First-principles data

compound, symmetry, system, method, remark, result, experiment
Mg7CaO8, No. 156, -, GGA-PBEsol, -, crystallographic density D_x 2.824 g cm⁻³; average distance from each atom to its closest neighbor 1.989 Å; avg. NN distance at the Mg site (4 neighbors) 1.993 Å, -
Hg4CdMgTe6, No. 156, +0.5% biaxial strain parallel to (0001), HSE, -, calculated direct band gap 0.401 eV; strain-induced change in total energy 0.376 meV atom⁻¹; ⟨σ_∥⟩ (tension positive) 0.377 GPa, -
Li4OBr2, No. 139, -, r2SCAN+D3(BJ)-ATM, without LO-TO splitting, ω_max(Γ) 528 cm^-1, -
SiC, No. 44, +2.25% biaxial strain parallel to (010), HSE, -, calculated electronic band gap 1.21 eV, "unstrained SiC (21R): band gap 2.85 eV (4 K, indirect, exciton energy gap (exciton binding energy not added))"
Mg3N2, No. 167, under uniaxial strain of -1% in the [0001] direction, r²SCAN, without LO-TO splitting, ω_max(Γ) 575 cm^-1, -
Cd5SrO6, No. 12, -, GGA-PBEsol, -, formation energy from the elements -1.37 eV per atom, -
GaPtLaAl2, No. 107, -, GGA-PBEsol, -, softest optical mode frequency at q = 0 (negative if unstable) 79.48 cm^-1; 300 K lattice-scattering resistivity in the basal plane 24.13 μΩ cm; c-axis electron-phonon resistivity at 300 K 45.95 μΩ cm; total EPC strength λ 0.474; average distance an electron travels between collisions at 300 K 6.587 nm, -
Al8CoFeCr2, No. 139, -, WC, not the ground state, net magnetic moment μ 0.37 μ_B/atom, -
Zn4AgIr2, No. 65, -, HSE, doubtful: it includes the strain energy of another functional's geometry, formation energy from the elements -0.24 eV per atom, -
GaCsNH, No. 156, -, GGA-PBEsol, without LO-TO splitting, ω_max(Γ) 1595 cm^-1, -
Ga3InBNP4, No. 8, -, PET-OMAD-S (machine-learned potential), -, shear sound speed (polycrystalline) 3.404 km/s; Debye temperature from elastic constants 437.3 K, -
W2GeP, No. 99, -, HSEsol, -, softest optical mode frequency at q = 0 (negative if unstable) 151.8 cm^-1, -